W on Ru(0001)-supported pseudomorphic bilayer Mo (one adatom) by transition-state theory on RPBE (remark: not checked against measurements; the adatom is partly embedded, or the surface buckles under it; the added element's arrangement is assumed; the prefactor is assumed, and may be tenfold off) -> jump rate per path in the next-easiest direction after the easiest at 25 °C 1.2e+06 s⁻¹, jump rate per path in the next-easiest direction after the easiest at 100 °C 3.4e+07 s⁻¹, jump rate per path in the next-easiest direction after the easiest at 250 °C 1.6e+09 s⁻¹, jump rate per path in the next-easiest direction after the easiest at 400 °C 1.5e+10 s⁻¹
a single Bi adatom on bare GaN(10-10) by transition-state theory on rev-vdW-DF2 with r2SCAN+rVV10's prefactor (remark: the same calculation in r2SCAN+rVV10 missed its lab check on barriers) -> jump rate per path in the next-easiest direction after the easiest at 25 °C 6.8e-12 s⁻¹, jump rate per path in the next-easiest direction after the easiest at 100 °C 5e-07 s⁻¹, jump rate per path in the next-easiest direction after the easiest at 250 °C 0.17 s⁻¹, jump rate per path in the next-easiest direction after the easiest at 400 °C 200 s⁻¹
single Ag adatom on uncoated GaAs(110) by transition-state theory on rev-vdW-DF2 with r2SCAN+rVV10's prefactor (remark: the same calculation in r2SCAN+rVV10 missed its lab check on barriers) -> jump rate per path in the next-easiest direction after the easiest at 25 °C 0.083 s⁻¹, jump rate per path in the next-easiest direction after the easiest at 100 °C 37 s⁻¹, jump rate per path in the next-easiest direction after the easiest at 250 °C 39000 s⁻¹, jump rate per path in the next-easiest direction after the easiest at 400 °C 1.9e+06 s⁻¹
a single Zn adatom on bare wurtzite ZnO(10-10) by transition-state theory on rev-vdW-DF2 with r2SCAN+rVV10's prefactor (remark: the same calculation in r2SCAN+rVV10 missed its lab check on barriers) -> jump rate per path in the next-easiest direction after the easiest at 25 °C 160000 s⁻¹, jump rate per path in the next-easiest direction after the easiest at 100 °C 5.3e+06 s⁻¹, jump rate per path in the next-easiest direction after the easiest at 250 °C 2.8e+08 s⁻¹, jump rate per path in the next-easiest direction after the easiest at 400 °C 2.5e+09 s⁻¹
single Si adatom on uncoated NiAl(110) by transition-state theory on RPBE with r2SCAN+rVV10's prefactor (remark: the same calculation in r2SCAN+rVV10 missed its lab check on barriers) -> jump rate per path in the next-easiest direction after the easiest at 25 °C 380 s⁻¹, jump rate per path in the next-easiest direction after the easiest at 100 °C 40000 s⁻¹, jump rate per path in the next-easiest direction after the easiest at 250 °C 8.2e+06 s⁻¹, jump rate per path in the next-easiest direction after the easiest at 400 °C 1.5e+08 s⁻¹
single H adatom on the bare anatase TiO₂(101) surface by transition-state theory on rev-vdW-DF2 with r2SCAN+rVV10's prefactor (remark: the same calculation in r2SCAN+rVV10 missed its lab check on barriers) -> jump rate per path in the next-easiest direction after the easiest at 25 °C 6.5e-06 s⁻¹, jump rate per path in the next-easiest direction after the easiest at 100 °C 0.030 s⁻¹, jump rate per path in the next-easiest direction after the easiest at 250 °C 450 s⁻¹, jump rate per path in the next-easiest direction after the easiest at 400 °C 95000 s⁻¹